Relaxed structures from a DFT study of Ga on Si's site near the interface of SiO2 on the polar faces of Al0.25Ga0.75N

They can include metastable forms and reference structures, such as a clean host or a free molecule. Learned potentials proposed many of the starting structures, and made any amorphous part.

A periodic cell (Al20Ga60H6N75O73Si32, charge +2, net moment 1 μB), relaxed in r2SCAN:
266
Lattice="11.4786 0 0 -0.4415 11.4701 0 0.8757 -0.6175 24.9292" pbc="T T T"
H 4.022 2.588 0.014
N 8.34 7.093 0.472
N 9.241 4.051 0.71
N 0.015 6.331 0.713
N 4.452 10.963 0.711
N 1.731 0.27 0.823
N 6.086 4.778 0.79
N 3.137 5.583 0.791
N 5.27 7.808 0.757
N 10.615 9.457 0.829
N 7.597 10.221 0.846
N 10.219 1.024 0.946
N 7.072 1.79 0.909
N 0.885 3.266 0.866
N 3.984 2.557 1.028
N 2.196 8.675 1.024
Ga 10.155 7.6 1.219
Ga 11.003 4.586 1.332
Ga 7.879 5.314 1.258
Ga 7.074 8.398 1.327
Al 0.883 9.961 1.328
Ga 6.648 -0.013 1.43
Ga 3.547 0.723 1.398
Al 0.451 1.521 1.448
Ga 8.866 2.287 1.423
Al 4.86 6.05 1.431
Ga 1.744 6.836 1.375
Ga 4.011 9.176 1.371
Al 9.325 10.737 1.408
Ga 5.758 3.055 1.543
Ga 2.629 3.84 1.471
N 10.12 7.601 3.229
N 0.477 1.514 3.334
N 11.013 4.563 3.304
N 7.875 5.332 3.271
N 4.847 6.095 3.336
N 7.007 8.365 3.291
N 3.977 9.112 3.348
N 0.925 9.881 3.269
N 9.284 10.668 3.305
N 6.616 -0.03 3.368
N 3.553 0.724 3.361
N 8.819 2.282 3.379
N 2.647 3.864 3.41
N 1.804 6.862 3.365
N 5.748 3.082 3.462
Ga 1.774 0.205 3.944
Ga 10.17 0.993 3.93
Ga 9.236 4.088 3.931
Ga -0.01 6.349 3.91
Ga 8.365 7.103 3.904
Al 5.28 7.857 3.925
Al 2.216 8.636 3.915
Ga 10.611 9.377 3.885
Ga 7.514 10.151 3.938
Ga 7.059 1.759 4.001
Ga 3.956 2.53 3.988
Ga 0.867 3.307 3.968
Al 6.161 4.854 3.952
Al 3.105 5.609 3.962
Ga 4.417 10.906 3.991
N 5.251 7.897 5.838
N 1.764 0.203 5.903
N 10.158 0.976 5.887
N 7.029 1.712 5.943
N 3.939 2.517 5.939
N 0.831 3.313 5.918
N 9.278 4.082 5.902
N 6.155 4.843 5.862
N 3.072 5.614 5.863
N 0.015 6.318 5.903
N 8.362 7.119 5.881
N 2.237 8.612 5.852
N 10.607 9.378 5.851
N 7.47 10.186 5.908
N 4.433 10.882 5.959
Al 1.772 6.855 6.435
Al 6.608 -0.041 6.507
Ga 3.531 0.712 6.524
Ga 0.442 1.5 6.504
Ga 8.822 2.261 6.463
Ga 5.724 3.048 6.504
Ga 2.613 3.831 6.505
Al 11.017 4.562 6.474
Ga 7.915 5.332 6.508
Ga 4.834 6.12 6.535
Ga 10.141 7.611 6.479
Ga 7.011 8.386 6.503
Al 3.963 9.12 6.495
Ga 0.89 9.876 6.496
Ga 9.277 10.649 6.474
N 1.784 6.826 8.333
N 6.603 -0.028 8.408
N 8.815 2.242 8.402
N 11.007 4.527 8.38
N 3.985 9.088 8.427
N 9.292 10.624 8.437
N 3.493 0.74 8.501
N 0.471 1.453 8.468
N 5.678 3.076 8.47
N 2.637 3.793 8.465
N 7.854 5.308 8.494
N 4.869 6.126 8.539
N 10.113 7.621 8.462
N 6.962 8.364 8.478
N 0.891 9.911 8.492
Ga 11.493 6.327 8.918
Al 1.756 0.2 9.035
Ga 10.139 0.961 9.014
Ga 7.039 1.773 9.033
Al 3.934 2.537 8.986
Ga 9.233 4.02 8.984
Ga 8.321 7.124 9.047
Ga 2.205 8.574 9.038
Ga 7.5 10.158 9.019
Ga 4.408 10.89 9.029
Ga 0.864 3.267 9.074
Al 6.109 4.811 9.076
Ga 3.08 5.574 9.118
Ga 10.609 9.379 9.112
Al 5.257 7.886 9.169
N 11.532 6.323 10.83
N 10.134 0.969 10.934
N 3.899 2.544 10.855
N 7.546 10.174 10.934
N 1.751 0.202 10.968
N 7.101 1.791 10.977
N 9.196 3.98 10.97
N 6.11 4.797 11.026
N 8.31 7.111 11.049
N 2.183 8.476 11.002
N 4.386 10.876 11.043
N 0.784 3.231 11.071
N 3.046 5.578 11.118
N 5.21 7.975 11.168
Ga 3.544 0.767 11.333
N 10.641 9.332 11.282
Ga 10.935 4.59 11.437
Ga 7.896 5.288 11.38
Ga 6.638 -0.002 11.531
Al 0.389 1.422 11.559
Al 8.843 2.213 11.604
Ga 5.67 2.963 11.581
Al 1.687 6.75 11.586
Ga 10.13 7.446 11.559
Ga 9.277 10.686 11.614
Ga 2.604 3.744 11.739
Ga 7.05 8.475 11.737
Al 3.788 9.192 11.711
Ga 1.026 9.883 11.659
Ga 4.835 6.112 11.759
O 10.119 5.93 12.894
O 2.594 9.822 13.127
O 11.693 0.938 13.206
O 5.187 2.295 13.201
O 6.98 -0.094 13.282
O 9.29 2.193 13.283
H 2.599 3.603 13.267
O 1.149 6.336 13.447
O 7.661 8.925 13.436
O 5.182 5.98 13.561
O 9.105 11.111 13.862
Si 10.312 1.179 14.006
H 1.919 6.066 14.069
Si 7.554 10.416 14.069
Si 11.117 5.878 14.159
O 3.79 7.982 14.337
O 6.841 3.727 14.611
Si 3.173 9.465 14.65
Si 5.586 2.66 14.705
O 11.163 4.373 14.68
Si 4.377 6.541 14.829
O 4.347 10.539 14.836
O 3.027 5.56 15.039
O 10.691 6.942 15.264
O 10.795 1.815 15.425
O 6.019 1.355 15.547
O 4.303 3.308 15.466
O 1.668 3.179 15.638
O 8.26 5.891 15.55
O 6.942 10.5 15.561
Si 5.932 -0.241 15.765
Si 11.535 3.218 15.803
Si 2.979 4.099 15.875
Si 7.567 4.415 15.883
O 2.198 9.343 15.904
O 5.189 6.705 16.224
Si 9.332 6.98 16.189
O 8.975 8.563 16.333
O 8.645 3.386 16.489
O 11.295 9.815 16.584
O 6.383 4.551 16.985
Si 1.251 9.377 17.238
Si 9.818 9.651 17.232
O 11.039 3.652 17.285
O 5.026 10.939 17.267
O 9.462 -0.42 17.388
O 2.898 4.55 17.393
Si 5.841 5.967 17.551
O 9.714 6.491 17.669
Si 9.525 3.356 17.866
O 1.182 7.927 17.983
O 7.173 6.616 18.202
O 1.794 10.514 18.265
O 9.547 1.925 18.591
Si 5.822 0.105 18.697
Si 8.961 0.424 18.705
O 7.364 0.559 18.741
O 4.741 5.821 18.703
O 10.134 9.15 18.741
Si 8.605 6.066 18.788
O 4.88 1.4 18.945
O 8.863 4.454 18.872
Si 3.337 5.022 18.868
O 2.237 6.006 19.488
Si 1.218 7.278 19.515
O 2.33 1.354 19.618
Si 2.058 -0.259 19.73
O 3.577 3.678 19.716
O 5.148 10.361 19.741
Si 3.759 2.092 19.903
O 9.491 -0.357 20.035
O 11.302 6.655 20.126
Si 10.247 10.006 20.129
O 8.747 6.769 20.213
O 11.606 10.885 20.273
O 1.593 8.466 20.497
O 2.79 10.832 20.789
Si 10.079 7.2 21.04
Si 4.213 10.09 21.017
O 10.113 8.826 21.23
O 4.374 1.931 21.396
O 4.019 8.627 21.553
O 5.445 -0.402 22.202
Ga 2.292 8.361 22.203
O 9.894 6.447 22.494
Si 5.056 1.206 22.627
O 1.263 7.202 23.102
O 6.368 1.791 23.341
O 5.168 4.008 23.338
O 11.306 4.216 23.317
O 5.944 8.573 23.307
O 10.046 1.827 23.404
O 8.621 4.024 23.405
O 2.595 4.556 23.405
O 7.213 6.178 23.428
O 1.389 0.662 23.461
O 8.545 8.269 23.515
O 2.325 9.755 23.48
Ga 1.052 5.516 23.627
O 4.506 6.486 23.598
Si 8.779 6.683 23.647
O 10.123 10.281 23.638
O 7.523 10.824 23.561
O 3.921 0.788 23.728
Ga 5.8 10.278 23.74
Si 10.055 3.376 23.812
Ga 6.876 3.619 23.767
Ga 11.133 0.501 23.889
Si 4.033 4.957 23.912
Si 5.955 7.134 23.904
Si 2.63 -0.207 23.961
Si 8.652 9.782 23.994
H 11.492 8.882 24.73
H 7.906 1.136 24.812
H 1.817 2.665 24.77

A periodic cell (Al20Ga60H6N75O73Si32, charge +1), relaxed in HSE06:
266
Lattice="11.4786 0 0 -0.4415 11.4701 0 0.8757 -0.6175 24.9292" pbc="T T T"
N 8.405 7.116 0.481
N 9.315 4.084 0.67
N 0.086 6.377 0.653
N 5.339 7.846 0.747
N 4.534 10.99 0.684
N 1.801 0.293 0.815
N 0.96 3.302 0.841
N 6.151 4.802 0.756
N 3.206 5.608 0.758
N 10.685 9.491 0.828
N 7.676 10.256 0.838
N 10.296 1.053 0.923
N 7.147 1.825 0.882
N 4.057 2.585 0.978
N 2.267 8.713 1.008
Ga 10.211 7.641 1.228
Ga 11.07 4.609 1.329
Ga 7.943 5.335 1.254
Ga 7.143 8.436 1.334
Ga 6.727 0.027 1.424
Ga 3.632 0.757 1.378
Al 0.523 1.556 1.44
Ga 8.941 2.318 1.412
Al 4.937 6.081 1.416
Ga 1.832 6.865 1.371
Ga 4.092 9.216 1.38
Al 0.95 9.997 1.352
Al 9.397 10.777 1.423
Ga 5.83 3.085 1.528
Ga 2.714 3.865 1.459
N 7.965 5.382 3.237
N 10.211 7.649 3.203
N 6.707 0.027 3.345
N 3.648 0.779 3.324
N 0.565 1.57 3.305
N 8.91 2.339 3.347
N 11.103 4.626 3.266
N 4.937 6.145 3.308
N 1.893 6.913 3.329
N 7.095 8.418 3.274
N 4.068 9.164 3.332
N 1.017 9.929 3.257
N 9.368 10.723 3.297
N 5.841 3.134 3.43
N 2.742 3.919 3.38
Ga 1.872 0.267 3.926
Ga 10.259 1.053 3.926
Ga 9.326 4.144 3.926
Al 6.256 4.906 3.942
Ga 0.082 6.406 3.913
Ga 8.451 7.153 3.903
Al 5.374 7.908 3.924
Al 2.312 8.688 3.918
Ga 10.698 9.433 3.883
Ga 7.597 10.206 3.944
Ga 7.153 1.816 3.996
Ga 4.056 2.585 3.98
Ga 0.958 3.365 3.952
Al 3.2 5.665 3.956
Ga 4.511 10.966 3.986
N 6.272 4.915 5.829
N 3.181 5.692 5.842
N 8.467 7.191 5.848
N 5.364 7.962 5.816
N 2.344 8.68 5.833
N 10.71 9.456 5.819
N 1.877 0.287 5.855
N 10.26 1.057 5.856
N 7.138 1.787 5.919
N 4.057 2.591 5.907
N 0.934 3.389 5.877
N 9.388 4.16 5.865
N 0.122 6.394 5.868
N 7.567 10.254 5.887
N 4.541 10.958 5.928
Al 1.873 6.924 6.441
Al 6.716 0.036 6.507
Ga 3.639 0.789 6.513
Ga 0.55 1.573 6.484
Ga 8.931 2.346 6.467
Ga 5.842 3.133 6.508
Ga 2.72 3.899 6.478
Al 11.124 4.64 6.468
Ga 8.03 5.408 6.524
Ga 4.959 6.185 6.534
Ga 10.242 7.69 6.475
Ga 7.124 8.452 6.518
Al 4.085 9.193 6.476
Ga 0.994 9.969 6.471
Ga 9.375 10.73 6.463
N 11.135 4.623 8.344
N 1.886 6.915 8.335
N 6.717 0.067 8.392
N 0.594 1.54 8.416
N 8.933 2.348 8.381
N 2.762 3.873 8.405
N 10.229 7.731 8.407
N 4.126 9.182 8.384
N 1.016 10.037 8.425
N 9.394 10.729 8.39
N 3.621 0.839 8.461
N 5.817 3.185 8.451
N 7.996 5.402 8.466
N 5.014 6.2 8.514
N 7.088 8.443 8.469
Ga 0.073 6.424 8.94
Ga 2.331 8.709 8.943
Al 1.887 0.317 9.031
Ga 10.258 1.063 8.984
Ga 7.164 1.872 9.034
Al 4.072 2.639 8.957
Ga 0.985 3.352 9.047
Ga 9.372 4.127 9.036
Ga 7.617 10.243 9.012
Ga 4.524 10.989 9.026
Al 6.286 4.91 9.14
Ga 3.226 5.64 9.052
Ga 8.47 7.201 9.105
Ga 10.727 9.495 9.088
Al 5.381 7.966 9.165
N 4.05 2.68 10.797
N 11.59 6.466 10.847
N 10.261 1.092 10.882
N 9.399 4.082 10.949
N 2.317 8.643 10.885
N 7.659 10.273 10.92
N 1.916 0.34 10.964
N 7.22 1.891 10.97
N 0.956 3.287 10.985
N 3.165 5.681 11.033
N 8.498 7.227 11.03
N 4.494 10.988 11.017
N 6.3 4.906 11.077
N 5.312 8.055 11.148
N 10.785 9.554 11.076
Al 1.829 6.906 11.214
Ga 3.708 0.93 11.375
Ga 6.757 0.096 11.516
Al 0.509 1.524 11.544
Ga 11.168 4.656 11.529
Ga 9.401 10.811 11.55
Al 8.984 2.341 11.559
Ga 5.797 3.075 11.597
Ga 1.13 10.013 11.58
Ga 2.713 3.849 11.68
Ga 8.135 5.4 11.668
Ga 10.288 7.711 11.735
Ga 7.192 8.522 11.683
Al 3.904 9.301 11.67
Ga 4.956 6.181 11.771
O 5.139 2.192 13.108
O 2.651 9.808 13.107
O 11.723 0.988 13.177
O 9.292 2.129 13.246
H 2.745 3.709 13.202
O 11.439 5.236 13.228
H 10.524 7.854 13.248
O 6.956 -0.088 13.278
O 8.756 5.43 13.36
O 7.579 8.918 13.433
O 5.051 5.933 13.578
O 9.129 11.056 13.704
Si 10.314 1.122 13.959
Si 7.562 10.415 14.002
Si 10.14 5.34 14.165
O 3.498 7.782 14.378
Si 3.11 9.32 14.639
Si 5.307 2.475 14.688
O 6.526 3.559 14.816
O 4.439 10.188 14.844
Si 4.209 6.398 14.863
O 10.18 4.024 15.087
O 2.983 5.377 15.18
O 10.211 6.585 15.234
O 3.884 2.932 15.327
O 5.742 1.16 15.502
O 10.67 1.541 15.485
O 7.021 10.536 15.525
O 1.225 3.298 15.551
Si 5.487 11.057 15.714
Si 2.701 3.916 15.823
Si 11.14 3.059 15.918
O 7.844 5.715 15.925
O 2.112 9.37 15.905
Si 7.223 4.203 16.122
O 5.082 6.657 16.234
Si 9.041 6.79 16.311
O 8.82 8.415 16.483
O 11.181 9.658 16.637
O 8.239 3.155 16.82
O 5.976 4.38 17.158
Si 1.171 9.287 17.232
O 5.066 10.762 17.235
Si 9.711 9.497 17.31
O 2.734 4.107 17.416
O 10.774 3.363 17.477
O 8.959 10.919 17.537
Si 5.581 5.885 17.594
O 9.454 6.365 17.815
O 1.145 7.849 18.029
Si 9.266 3.193 18.082
O 1.701 10.406 18.3
O 6.88 6.423 18.419
O 4.36 5.83 18.638
Si 5.759 -0.036 18.651
Si 8.872 0.274 18.844
Si 3.122 4.806 18.795
O 10.091 9.026 18.82
O 7.278 0.393 18.861
O 4.787 1.238 18.898
O 9.366 1.796 18.875
Si 8.355 5.928 18.922
O 8.66 4.331 19.088
O 1.924 5.692 19.4
Si 1.075 7.06 19.478
O 2.292 1.224 19.692
O 3.533 3.564 19.746
O 5.049 10.214 19.682
Si 1.999 -0.373 19.756
Si 3.725 1.983 19.877
O 11.126 6.551 20.087
Si 10.196 9.886 20.189
O 8.985 10.962 20.166
O 8.564 6.686 20.331
O 11.577 10.734 20.35
O 1.544 8.117 20.596
O 2.716 10.626 20.826
Si 9.953 7.106 21.036
Si 4.224 10.029 21.013
O 10.075 8.711 21.289
O 4.383 1.826 21.355
O 4.06 8.58 21.605
O 5.496 -0.45 22.149
Ga 2.344 8.453 22.175
O 9.914 6.399 22.529
Si 5.1 1.151 22.582
O 1.249 7.154 23.014
O 11.349 4.15 23.228
O 6.384 1.779 23.294
O 5.225 4.03 23.302
O 2.677 4.624 23.346
O 6.015 8.586 23.282
O 1.459 0.666 23.447
O 10.093 1.804 23.399
O 8.659 3.98 23.371
O 7.27 6.184 23.448
O 8.597 8.277 23.541
O 2.257 9.706 23.529
O 7.61 10.832 23.539
O 4.575 6.519 23.594
O 10.204 10.273 23.627
O 3.995 0.698 23.699
Ga 6.919 3.613 23.742
Ga 1.077 5.386 23.65
Si 8.824 6.697 23.681
Ga 5.894 10.288 23.721
Si 10.088 3.351 23.786
Ga 11.201 0.498 23.877
Si 4.115 4.989 23.894
Si 6.026 7.16 23.906
Si 2.669 -0.222 23.971
Si 8.731 9.794 23.995
H 1.891 2.669 24.748
H 11.528 8.973 24.738
H 7.993 1.161 24.788
H 4.984 1.998 24.895

A periodic cell (Al20Ga60H6N75O73Si32, net moment 1 μB), relaxed in HSE06:
266
Lattice="11.4786 0 0 -0.4415 11.4701 0 0.8757 -0.6175 24.9292" pbc="T T T"
N 8.507 7.157 0.473
N 9.418 4.117 0.695
N 0.18 6.393 0.737
N 5.432 7.896 0.747
N 4.635 11.034 0.671
N 6.254 4.868 0.774
N 3.31 5.662 0.79
N 10.808 9.53 0.84
N 1.912 0.365 0.891
N 10.411 1.093 0.924
N 7.249 1.875 0.887
N 1.061 3.342 0.857
N 7.789 10.285 0.877
N 4.169 2.642 1.003
N 2.377 8.733 1.08
Ga 10.325 7.68 1.237
Ga 8.052 5.38 1.252
Ga 7.249 8.47 1.333
Ga 6.814 0.064 1.389
Ga 3.759 0.805 1.391
Ga 9.046 2.349 1.407
Ga 11.168 4.646 1.352
Al 5.039 6.134 1.432
Ga 1.91 6.895 1.419
Ga 4.194 9.286 1.385
Al 1.078 10.044 1.354
Al 9.515 10.812 1.42
Al 0.627 1.603 1.463
Ga 5.94 3.141 1.525
Ga 2.814 3.904 1.467
N 8.057 5.423 3.248
N 10.295 7.693 3.224
N 6.798 0.066 3.336
N 3.745 0.824 3.347
N 0.65 1.616 3.33
N 11.188 4.655 3.299
N 5.025 6.189 3.324
N 7.182 8.451 3.281
N 4.16 9.206 3.349
N 1.106 9.971 3.278
N 9.465 10.763 3.304
N 8.999 2.372 3.352
N 5.935 3.179 3.437
N 2.829 3.961 3.396
N 1.98 6.951 3.374
Ga 1.962 0.308 3.924
Ga 10.347 1.09 3.931
Ga 9.409 4.176 3.931
Al 6.348 4.947 3.943
Ga 0.16 6.442 3.922
Ga 8.538 7.192 3.909
Al 5.461 7.952 3.929
Al 2.4 8.731 3.927
Ga 10.79 9.473 3.889
Ga 7.686 10.248 3.928
Ga 7.24 1.849 3.986
Ga 4.149 2.628 3.98
Ga 1.045 3.405 3.966
Al 3.288 5.704 3.969
Ga 4.607 11.009 3.983
N 6.348 4.951 5.834
N 5.442 7.997 5.824
N 2.42 8.717 5.849
N 10.785 9.489 5.832
N 1.952 0.325 5.859
N 10.337 1.089 5.867
N 7.213 1.819 5.919
N 4.134 2.63 5.914
N 1.008 3.422 5.894
N 9.458 4.191 5.878
N 3.257 5.728 5.857
N 0.192 6.427 5.883
N 8.543 7.223 5.861
N 7.643 10.287 5.886
N 4.619 10.993 5.931
Al 1.942 6.958 6.441
Al 6.79 0.068 6.502
Ga 3.713 0.823 6.504
Ga 0.627 1.604 6.491
Ga 9.004 2.376 6.464
Ga 5.919 3.168 6.502
Ga 2.792 3.934 6.477
Al 11.195 4.672 6.471
Ga 8.101 5.441 6.528
Ga 5.035 6.22 6.531
Ga 10.316 7.724 6.481
Ga 7.2 8.486 6.516
Al 4.162 9.231 6.471
Ga 1.068 10.011 6.472
Ga 9.449 10.762 6.461
N 1.941 6.943 8.34
N 6.778 0.093 8.392
N 0.659 1.565 8.429
N 8.995 2.371 8.38
N 2.816 3.905 8.403
N 11.193 4.65 8.351
N 10.291 7.758 8.42
N 4.194 9.215 8.379
N 1.078 10.079 8.431
N 9.457 10.754 8.393
N 3.683 0.871 8.451
N 5.88 3.217 8.451
N 8.05 5.428 8.477
N 5.076 6.231 8.513
N 7.152 8.466 8.474
Al 4.126 2.666 8.936
Ga 0.129 6.447 8.946
Ga 2.394 8.746 8.916
Ga 10.322 1.088 8.982
Ga 7.225 1.898 9.018
Ga 1.041 3.377 9.05
Ga 9.428 4.151 9.028
Ga 3.289 5.669 9.038
Ga 7.678 10.268 9.003
Ga 4.575 11.026 9.023
Al 1.963 0.354 9.055
Al 6.334 4.942 9.145
Ga 8.531 7.224 9.11
Ga 10.793 9.524 9.089
Al 5.438 7.994 9.158
N 4.087 2.725 10.765
N 2.37 8.677 10.844
N 10.309 1.109 10.882
N 9.44 4.099 10.936
N 0.164 6.479 10.866
N 7.709 10.284 10.913
N 1.993 0.379 11
N 7.265 1.91 10.96
N 0.996 3.306 10.992
N 3.212 5.717 11.016
N 8.549 7.232 11.042
N 4.535 11.018 11.009
N 6.318 4.935 11.103
N 5.354 8.075 11.144
N 10.841 9.572 11.083
Al 1.884 6.946 11.164
Ga 6.802 0.107 11.489
Ga 3.8 0.996 11.463
Al 9.028 2.361 11.547
Ga 5.829 3.085 11.55
Ga 11.203 4.67 11.534
Ga 9.446 10.823 11.543
Al 0.556 1.535 11.559
Ga 2.756 3.888 11.646
Al 3.948 9.328 11.64
Ga 1.19 10.037 11.585
Ga 8.166 5.403 11.662
Ga 10.343 7.731 11.742
Ga 7.233 8.531 11.666
Ga 4.972 6.219 11.808
O 5.092 2.039 12.995
O 2.633 9.73 13.08
O 11.721 0.967 13.18
O 9.307 2.134 13.238
H 2.809 3.794 13.169
O 6.94 -0.103 13.251
O 11.37 5.178 13.262
H 10.552 7.851 13.259
O 8.682 5.274 13.38
O 7.576 8.9 13.425
O 4.924 6.111 13.639
O 9.097 11.045 13.695
Si 10.3 1.093 13.945
Si 7.525 10.395 13.989
Si 10.067 5.268 14.191
Si 5.209 2.358 14.589
O 6.351 3.521 14.741
O 3.235 7.75 14.703
Si 2.956 9.328 14.671
O 4.337 10.132 14.835
Si 4.089 6.393 14.986
O 3.725 2.74 15.105
O 10.151 4.023 15.207
O 2.959 5.246 15.243
O 10.057 6.577 15.18
O 5.698 1.099 15.438
O 10.611 1.475 15.48
O 6.919 10.468 15.491
O 1.141 3.237 15.66
Si 5.393 10.997 15.707
Si 2.672 3.751 15.797
O 1.798 9.627 15.761
O 7.7 5.642 15.884
Si 11.053 2.97 15.992
Si 7.087 4.129 16.058
Si 8.896 6.71 16.278
O 4.98 6.585 16.364
O 8.574 8.301 16.501
O 10.79 9.78 16.549
O 8.114 3.064 16.713
O 5.891 4.28 17.145
Si 0.818 9.415 17.059
O 4.911 10.759 17.201
Si 9.382 9.461 17.307
O 2.971 3.74 17.364
O 10.604 3.095 17.554
O 8.491 10.784 17.604
Si 5.506 5.754 17.687
O 9.386 6.22 17.739
O 0.779 7.882 17.651
Si 9.047 3.007 18.048
O 1.298 10.462 18.221
O 6.829 6.277 18.513
Si 5.33 -0.251 18.728
Si 3.006 4.6 18.709
O 4.292 5.591 18.735
O 8.885 1.629 18.848
O 1.676 5.527 18.791
O 9.836 8.994 18.794
Si 8.409 0.101 18.938
Si 8.352 5.798 18.911
O 4.449 1.093 18.954
O 8.542 4.19 19.046
Si 1.203 7.063 19.013
O 6.833 0.085 19.149
O 2.505 7.884 19.462
O 4.332 9.9 19.454
Si 1.627 -0.453 19.761
O 3.166 3.451 19.828
O 2.108 1.072 19.974
Si 3.519 1.885 20.032
O 11.501 6.945 20.152
Si 9.883 9.874 20.161
O 8.586 10.819 20.234
O 11.134 10.881 20.227
O 8.836 6.515 20.266
Si 3.258 9.051 20.28
O 2.088 10.092 20.734
Si 10.132 7.144 21.006
O 9.951 8.729 21.28
O 4.343 1.898 21.422
O 3.938 8.345 21.522
O 5.737 -0.241 22.155
O 10.028 6.471 22.516
Si 5.205 1.203 22.581
Ga 2.973 8.068 22.963
O 1.431 7.229 23.142
O 6.384 2.03 23.332
O 11.468 4.261 23.29
O 5.406 4.407 23.254
O 6.011 8.639 23.251
O 1.6 0.401 23.391
O 10.306 1.869 23.4
O 8.79 4.049 23.407
O 2.761 4.646 23.419
O 7.338 6.257 23.434
O 8.148 -0.584 23.637
O 8.631 8.318 23.577
Ga 5.949 10.385 23.592
Ga 7.015 3.747 23.741
Ga 1.181 5.543 23.681
O 4.501 6.727 23.699
Si 8.917 6.743 23.663
O 10.289 10.286 23.66
O 4.104 0.796 23.761
Si 10.227 3.414 23.807
Ga 11.351 0.496 23.869
Si 4.175 5.094 23.937
Si 6.099 7.242 23.916
O 2.791 9.661 23.857
Si 2.894 -0.245 24.045
Si 8.816 9.831 24.037
H 11.661 8.971 24.746
H 8.084 1.217 24.794
H 1.998 2.75 24.764
H 5.108 2.031 24.917
